DFT results

[DFT (PBEsol)] amorphous SiO2 with 4.1 OH/nm², band of the O-H stretch of OH bonded to Si (2 modes per cell) at the reacting site before the step O-H* + Si(nPr)(OMe)3 → O-Si(nPr)(OMe)2* + MeOH, slab model with a cell area of 1.5 nm² (remark: one small patch, and a learned potential made the glass): mean bond distance of the stretching bonds = 0.970 angstrom
[PBE0-D3(BJ)//ωB97X-D3(BJ)] gas-phase dissociation ZnCpEt → ZnCp + C2H5 (remark: not checked against measurements): bond strength (BDE, 0 K) = 2.69 eV
[rev-vdW-DF2] CH2CHCHCCHCH(a) → CHCHCCHCH(a) + CH2(a) on the copper (111) surface (remark: the saddle has no imaginary mode on a rigid slab): C–C distance at the transition state (breaking bond) = 2.51 angstrom, transition-state net Bader charge of the adsorbate = -1.43 e, ΔE_ZPE‡ for the forward reaction = -0.14 eV
[LAK] Zr2Zn in I4/mmm, r2SCAN structure (remark: the lattice has imaginary phonons at 295 K in one or more functionals): ρλ along the a axis at constant λ = 11.4 ×10⁻¹⁶ Ω m², ρλ along the c axis at constant λ = 19.3 ×10⁻¹⁶ Ω m², resistivity × mean free path (constant MFP, based on direction-averaged conductivity) = 13.2 ×10⁻¹⁶ Ω m²
[HSE06 hybrid DFT] near-interfacial nitrogen vacancy in the Al2O3/Al0.25Ga0.75N(0001) system, 6.1 Å into the Al0.25Ga0.75N from interface 2 (N-face (000-1) Al0.25Ga0.75N against Al2O3), site bonded to 1 Al + 3 Ga (remark: one site in one model): total spin moment in charge state 0 = 1 Bohr magnetons, d_min(Ga–Ga) across the vacancy, q = 0 = 2.87 angstrom, largest atomic Hirshfeld spin population, on Ga, charge state 0 = 0.24 Bohr magnetons
[r2SCAN ΔSCF on r2SCAN+rVV10 geometries] hydroxylated monoclinic ZrO2(-111), with 4.5 bridging OH per nm², Hf atom (in Cl2HHfO; bonded to O and 2 Cl, and to 3 O of the surface) of the adsorbed product of the step O-HfCl3* + H2O → O-HfCl2(OH)* + HCl (earlier: HfCl4 binds at O-H and loses Cl as HCl), coverage 0.75 per nm² (remark: its lab check passed, but had no case like this; its calibration, in a metal, may not carry over; the product may have lower forms; less sure for a transition metal in a compound): EB(Hf 4f7/2) (adsorbate-free surface E_vac = 0, calibrated to one experimental line) = 21.02 eV
[r2SCAN-D4//ωB97X-D3(BJ)] reactant complex of the gas-phase ligand exchange Ir(Me-amd)(CO)2 + BH3 → IrH(CO)2 + BH2N(C(CH3)(NCH3))(CH3), singlet; Me-amd: N,N'-dimethylacetamidinate (remark: not checked against measurements): ΔH(298 K) relative to separated reactants = -107.8 kJ/mol
[r2SCAN on r2SCAN+rVV10 geometries] clean α-Al2O3(0001) slab, I atom (bonded to Al of the surface) of reacted SiI4 (split into I3Si (on Al and O) and I (on Al)), adsorbate coverage of 0.73 per nm² (remark: other products may be lower): Bader charge on I in the ground state = -0.76 e, I Bader charge (core-hole state, incl. hole charge) = 0.06 e, ΔN_Bader of the adsorbate (core-hole state minus ground state, overestimates charge transfer) = 0.16